formula & symmetry & system & theory & result \\
\hline
AlB2N3 & Fmm2 & at 3 GPa & r²SCAN+rVV10 & lattice parameter a 5.997 Å; b 8.117 Å; c-axis length 4.649 Å; ρ_calc 2.660 g/cc; mean nearest-neighbour distance 1.506 Å; min. Al–1NN distance 1.777 Å \\
rhombohedral AlInSc2N4 & R-3m & - & PBEsol & lattice parameter a 3.145 Å; c-axis length 30.36 Å; ρ_calc 5.512 g/cc; mean nearest-neighbour distance 2.190 Å; min. N–1NN distance 2.135 Å; longest center-to-vertex distance in the N coordination polyhedron 2.286 Å \\
Hg4Zn4S7Se & P3m1 & -4.5% uniaxial strain along [0001] & PBE & lattice parameter a 4.110 Å; c-axis length 25.65 Å; ρ_calc 6.053 g/cc; mean nearest-neighbour distance 2.434 Å; min. Zn–1NN distance 2.324 Å; longest center-to-vertex distance in the Zn coordination polyhedron 2.482 Å \\
monoclinic ordered Sn0.5Ge0.5Te & Cm & biaxial ε∥ = +1.5%, (001) plane & PBEsol & lattice parameter a 7.613 Å; b 4.357 Å; c-axis length 7.403 Å; ρ_calc 6.426 g/cc; mean nearest-neighbour distance 2.897 Å; min. Te–1NN distance 2.836 Å \\